{"formula": "S substituting for Rh at the Σ5 (310)[001] symmetric tilt grain boundary in CsCl-type RhAl", "case": "substituting for Rh 0.9 Å from the boundary plane, one solute atom per 0.84 nm²", "xc": "r²SCAN", "remark": "not checked against measurements", "segregation energy from a substitutional site in bulk RhAl (negative if bound) [eV]": -2.21}